{"compound": "Bi2NiTi4", "space_group": "No. 140", "method": "DFT (r2SCAN)", "magnetization M [μB/atom]": 0.00}
{"compound": "C4Na2O8Sn", "space_group": "No. 15", "method": "DFT (r2SCAN)", "magnetization M [μB/atom]": 0.00}
{"compound": "ScIn3O6", "space_group": "Ia-3", "method": "DFT (r2SCAN)", "magnetization M [μB/atom]": 0.00}
{"compound": "Pr2Pa2O7", "space_group": "Fd-3m", "method": "DFT (r2SCAN)", "remark": "4f moments left out", "magnetization M [μB/atom]": 0.00}
{"compound": "ZnGaSbTe", "space_group": "R3m", "method": "r²SCAN+rVV10", "magnetization M [μB/atom]": 0.00}
{"compound": "BaMg4Ge2", "space_group": "P42/mnm", "method": "DFT (r2SCAN)", "magnetization M [μB/atom]": 0.00}
{"compound": "In16S48Sc15Zr", "space_group": "No. 1", "method": "r²SCAN+rVV10", "magnetization M [μB/atom]": 0.00}
{"compound": "CePd3As2", "space_group": "C2/m", "method": "DFT (r2SCAN)", "remark": "the magnetic order is undecided", "magnetization M [μB/atom]": 0.00}
{"compound": "InTa2Ti2", "space_group": "No. 166", "method": "DFT (r2SCAN)", "magnetization M [μB/atom]": 0.00}
{"compound": "MoO4Zr", "space_group": "No. 141", "method": "r²SCAN+rVV10", "magnetization M [μB/atom]": 0.00}
{"compound": "N3Sr3W", "space_group": "No. 176", "method": "DFT (r2SCAN)", "magnetization M [μB/atom]": 0.00}
{"compound": "Cs3Eu4AgMo8O32", "space_group": "C2", "method": "DFT (r2SCAN)", "remark": "the magnetic order is undecided", "magnetization M [μB/atom]": 0.50}
{"compound": "Ga2HgS2", "space_group": "No. 166", "method": "rev-vdW-DF2", "magnetization M [μB/atom]": 0.00}
{"compound": "Li2NiSn2", "space_group": "I41/amd", "method": "DFT (r2SCAN)", "magnetization M [μB/atom]": 0.00}
{"compound": "SrMnHf7O16", "space_group": "P1", "method": "PBE0", "remark": "the magnetic order is undecided", "magnetization M [μB/atom]": 0.20}
{"compound": "AlFe5Si4", "space_group": "No. 166", "method": "DFT (r2SCAN)", "magnetization M [μB/atom]": 0.00}